Computed values

OFR2 run on FeNiB (Pnma) finished: density of states within about 0.4 eV of the Fermi level = 0.545 states/eV per atom, spin polarisation near the Fermi level = -43.16 %, largest spin moment on one atom = 2.394 μB
HISS run on MgAg3ZnGa (P21/m), neutral Ga-on-Zn antisite, 36-atom cell finished: density of states within about 0.4 eV of the Fermi level = 0.200 states/eV per atom
HSE06 hybrid DFT run on L12-ordered CoPt3, Co-site Nb, 25% Nb finished: density of states within about 0.4 eV of the Fermi level = 0.415 states/eV per atom, spin polarisation near the Fermi level = -9.37 %, net spin moment of the cell = 11.17 μB, largest spin moment on one atom = 2.543 μB
DFT (PBEsol) run on MoPd6Al (P4/mmm), Al-site Pb, 1 in 4 finished: density of states within about 0.4 eV of the Fermi level = 0.701 states/eV per atom, spin polarisation near the Fermi level = 13.44 %, net spin moment of the cell = 2.601 μB, largest spin moment on one atom = 0.534 μB
DFT-LDA run on Mo2SeTe3, neutral antisite Mo on the Se sublattice in a sheet, 36-atom cell finished: density of states within about 0.4 eV of the Fermi level = 0.369 states/eV per atom
DFT (PBEsol) run on Hf5Ir3 (P63/mcm), Zr substituting for Hf (8-fold site), 1 in 20 finished: density of states within about 0.4 eV of the Fermi level = 0.842 states/eV per atom
optB88-vdW run on Ba2Sr2Ca3 (R-3m) finished: density of states within about 0.4 eV of the Fermi level = 1.365 states/eV per atom
r2SCAN meta-GGA run on HfTiNi2Ge4 (P4mm), neutral Ti interstitial, 32-atom cell finished: density of states within about 0.4 eV of the Fermi level = 0.618 states/eV per atom